DFT results

With HSE06 + one-dimensional multiphonon theory, we obtain for manganese incorporated on the silicon sublattice in β-SiC (total spin moment of 2 μB in the +1 charge state and 3 μB in the 0 charge state) (remark: the carrier changes its orbital on the way; other routes probably dominate; such values missed their lab check badly, and real capture can be far faster) a direct multiphonon-emission cross section for valence-band hole capture at 300 K, q = 0 of 1e-18 cm², a direct multiphonon-emission cross section for valence-band hole capture at 150 K, q = 0 of 9.8e-19 cm², a direct multiphonon-emission cross section for valence-band hole capture at 450 K, q = 0 of 1.6e-18 cm², a hole capture coefficient Cp at 300 K by direct multiphonon capture, initial charge state 0 of 9.3e-12 cm³/s and an apparent activation energy Eσ for hole capture at charge 0, from the cross-section near 300 K of 0.02 eV.

With DD-r2SCAN + one-dimensional multiphonon theory with HSE06 coupling, we obtain for silver incorporated on the zirconium sublattice in monoclinic ZrO₂ (P2₁/c, no. 14) (total magnetic moment 1 μB for q = +2 and 0 μB for q = +1, metastable configuration at q = +1) (remark: the same atoms are lower as another defect; the host also self-traps holes; from an extrapolated curve; such values missed their lab check badly, and real capture can be far faster) a direct multiphonon-emission cross section for valence-band hole capture at 300 K, q = +1 of 2e-18 cm².

Calculations on an oxygen self-interstitial in ordered Hf₀.₅Zr₀.₅O₂ (Pc, no. 7) (total spin moment of 1 μB in the -1 charge state and 0 μB in the -2 charge state) with HISS + one-dimensional multiphonon theory with HSE06 coupling (remark: one charge is never the lowest (negative U); such values missed their lab check badly, and real capture can be far faster) yield a direct MPE electron capture cross section at 300 K (initial charge -1) of 5.6e-24 cm².

Calculations on nitrogen incorporated on the oxygen sublattice neighboring a zinc-on-gallium antisite in InGaZnO₄ (P2/m, no. 10) (ordered-cation cell, O site, neighbours 2 Ga + 2 Zn, d_avg = 1.99 Å, M = 2 μB (q = +2), M = 1 μB (q = +1), metastable at q = +1) with HISS + one-dimensional multiphonon theory with HSE06 coupling (remark: one charge is never the lowest (negative U); depends on where the coupling is taken; such values missed their lab check badly, and real capture can be far faster) yield a direct multiphonon-emission cross section for valence-band hole capture at 300 K, q = +1 of 1.1e-22 cm².

With HISS + one-dimensional multiphonon theory with HSE06 coupling, we obtain for lutetium incorporated on the hafnium sublattice neighboring lutetium incorporated on the hafnium sublattice in monoclinic HfO₂ (total magnetic moment 1 μB for q = -1 and 0 μB for q = -2, metastable configuration at q = -1) (remark: one charge is never the lowest (negative U); the pair isn't bound at some charges; the host also self-traps holes; from an extrapolated curve; near or past the s-wave limit, so it only shows fast capture; such values missed their lab check badly, and real capture can be far faster) a direct multiphonon-emission cross section for valence-band hole capture at 300 K, q = -2 of 6.5e-12 cm².

With DD-r2SCAN + one-dimensional multiphonon theory with HSE06 coupling, we obtain for a substitutional carbon atom neighboring sodium at an interstitial site in diamond cubic Si (Fd3̄m, no. 227) (total spin moment of 1 μB in the 0 charge state and 0 μB in the -1 charge state) (remark: one charge is never the lowest (negative U); the pair isn't bound at some charges; such values missed their lab check badly, and real capture can be far faster) a direct MPE electron capture cross section at 300 K (initial charge 0) of 2.3e-15 cm².

Calculations on cobalt incorporated on the aluminum sublattice in w-AlN (total spin moment of 4 μB in the 0 charge state and 3 μB in the -1 charge state) with DD-r2SCAN + one-dimensional multiphonon theory with HSE06 coupling (remark: from an extrapolated curve; other routes probably dominate; depends on where the coupling is taken; such values missed their lab check badly, and real capture can be far faster) yield a direct multiphonon-emission cross section for valence-band hole capture at 300 K, q = -1 of 1e-22 cm².

Calculations on phosphorus incorporated on the silicon sublattice neighboring oxygen at an interstitial site in beta-Si₃N₄ (total magnetic moment 0 μB for q = +1 and 1 μB for q = 0, metastable configuration at q = 0) with HSE06 + one-dimensional multiphonon theory (remark: the pair isn't bound at some charges; the carrier changes its orbital on the way; such values missed their lab check badly, and real capture can be far faster) yield a direct multiphonon-emission cross section for valence-band hole capture at 300 K, q = 0 of 3.4e-23 cm², a direct multiphonon-emission cross section for valence-band hole capture at 150 K, q = 0 of 1.4e-23 cm², a direct multiphonon-emission cross section for valence-band hole capture at 450 K, q = 0 of 1.5e-22 cm², a hole capture coefficient Cp at 300 K by direct multiphonon capture, initial charge state 0 of 3.9e-16 cm³/s and an apparent activation energy Eσ for hole capture at charge 0, from the cross-section near 300 K of 0.07 eV.

With DD-r2SCAN + one-dimensional multiphonon theory with HSE06 coupling, we obtain for mercury incorporated on the aluminum sublattice in sapphire (Al₂O₃) (total spin moment of 1 μB in the -2 charge state and 0 μB in the -3 charge state) (remark: such values missed their lab check badly, and real capture can be far faster) a direct MPE electron capture cross section at 300 K (initial charge -2) of 2.5e-17 cm².

Calculations on vanadium incorporated on the aluminum sublattice in rhombohedral LaAlO₃ (total spin moment of 0 μB in the +2 charge state and 1 μB in the +1 charge state) with HSE06 + one-dimensional multiphonon theory (remark: the carrier changes its orbital on the way; depends on where the coupling is taken; such values missed their lab check badly, and real capture can be far faster) yield a direct multiphonon-emission cross section for valence-band hole capture at 300 K, q = +1 of 1.1e-20 cm², a direct multiphonon-emission cross section for valence-band hole capture at 150 K, q = +1 of 2.2e-21 cm², a direct multiphonon-emission cross section for valence-band hole capture at 450 K, q = +1 of 3e-20 cm², a hole capture coefficient Cp at 300 K by direct multiphonon capture, initial charge state +1 of 7.7e-14 cm³/s and an apparent activation energy Eσ for hole capture at charge +1, from the cross-section near 300 K of 0.06 eV.

Calculations on Be on Ga's site next to a vacancy of Ga in wurtzite GaN (P63mc) (net spin 2 μB at charge -2 and 1 μB at charge -3) with HSE06 + one-dimensional multiphonon theory (remark: the pair isn't bound at some charges; from an extrapolated curve; such values missed their lab check badly, and real capture can be far faster) yield a direct MPE electron capture cross section at 300 K (initial charge -2) of 9.1e-21 cm², a direct MPE electron capture cross section at 150 K (initial charge -2) of 8.9e-22 cm², a direct MPE electron capture cross section at 450 K (initial charge -2) of 3e-20 cm², a nonradiative electron capture coefficient at 300 K, direct multiphonon emission, for a center initially in charge state -2 of 2.4e-13 cm³/s and an Eσ for electron capture near 300 K, initial charge state q = -2 of 0.08 eV.

With HSE06 + one-dimensional multiphonon theory, we obtain for Zn on Ti's site in anatase TiO2 (I41/amd) (net spin 2 μB at charge +2 and 1 μB at charge +1) (remark: the same atoms are lower as another defect; the carrier changes its orbital on the way; from an extrapolated curve; other routes probably dominate; such values missed their lab check badly, and real capture can be far faster) a direct MPE electron capture cross section at 300 K (initial charge +2) of 1.2e-21 cm², a direct MPE electron capture cross section at 150 K (initial charge +2) of 3e-22 cm², a direct MPE electron capture cross section at 450 K (initial charge +2) of 5.8e-21 cm², a nonradiative electron capture coefficient at 300 K, direct multiphonon emission, for a center initially in charge state +2 of 1.5e-14 cm³/s and an Eσ for electron capture near 300 K, initial charge state q = +2 of 0.09 eV.